DFT results

SiHCl3 adsorbed on Si-terminated MnP-type RhSi(011) (axes b < a < c) precovered with 3.8 CH2CHCH2 per nm², 1.58 nm² cell
functional: RPBE//rev-vdW-DF2
remark: the same calculation in rev-vdW-DF2 missed its lab check on clean surfaces; the layer has a lower arrangement that the search missed
surface binding energy of the adsorbate, E_b (negative if bound): -0.02 eV